compound; space group; system; theory; frequency at which the normalised accumulated lattice thermal conductivity reaches 50% [cm-1]; frequency at which the normalised accumulated lattice thermal conductivity reaches 90% [cm-1]
InGaSeS2; Cmc21; at 600 K; r²SCAN+rVV10; 36; 97
hexagonal Eu2O3; -; T = 300 K; r2SCAN; 63; 197
Lu2TiO5; Pnma; at 600 K; r2SCAN; 55; 226
elpasolite Cs2KCuF6; -; T = 300 K; r2SCAN; 42; 103
PbMnO(BO3); Pnma, #62; T = 300 K; r²SCAN+U; 41; 231
GdY15O24; C2, #5; T = 600 K; r2SCAN; 59; 130
B1 SrSe; -; T = 600 K; r²SCAN+rVV10; 79; 128
MgMnF6; R-3, #148; T = 600 K; r²SCAN+U; 75; 328
TaVO4; P2_1/c, #14; T = 300 K; r²SCAN+U; 86; 226
TbVO4; I41/amd; at 600 K; r2SCAN; 64; 234
CuRhAsO6; P-31c, #163; T = 600 K; r2SCAN; 90; 259
takedaite (Ca3(BO3)2); -; T = 300 K; r2SCAN; 137; 372